compound; functional; elastic stiffness C11 [GPa]; elastic stiffness C12 [GPa]; elastic stiffness C13 [GPa]; elastic stiffness C33 [GPa]; elastic stiffness C44 [GPa]; elastic stiffness C14 [GPa]
ilmenite silver bismuthate; r2SCAN; 177; 113; 66.8; 79.7; 1.6; 3.2